Calculated properties

The (001) surface plane of monoclinic Pd₂Pt₈Rh in C2/m (17.8 Å film) was studied in HSE06 hybrid DFT (remark: doubtful: it includes the strain energy of another functional's geometry), where its surface energy equals 1.86 J/m².

The (100) surface plane of tetragonal CdPb₄S₅ in I4/m (9.2 Å film) was studied in PET-MAD-S 1.6 (machine-learned potential), where its surface energy equals 0.37 J/m².

Within MACE-MPA-0 (machine-learned potential), the (100) surface of KBH4 in P42/nmc (4.6 Å film) is found to have a surface energy of 0.28 J/m².

The (100) surface plane of tetragonal Ga₂PdPtCa in P4/nmm (8.2 Å film) was studied in DFT-LDA (remark: doubtful: it includes the strain energy of another functional's geometry), where its surface energy equals 1.26 J/m².

Within HSE06 hybrid DFT, the (010) surface plane of orthorhombic Ba₃Ge₄ in Immm (12.4 Å film) (remark: doubtful: it includes the strain energy of another functional's geometry) is found to have a surface energy of 0.76 J/m².

The (100) surface of LaPd6Te2 in I4mm (6.2 Å film) was studied in HSE06 hybrid DFT (remark: doubtful: it includes the strain energy of another functional's geometry), where its surface energy equals 0.88 J/m².

Within r2SCAN meta-GGA, the (110) surface of TaMo8 in I4/mmm (6.7 Å film) is found to have a surface energy of 3.14 J/m².

Within DFT (PBEsol), the (001) surface plane of tetragonal Cu₃NiPt₂ in I4₁/amd (16.5 Å film) is found to have a surface energy of 2.07 J/m².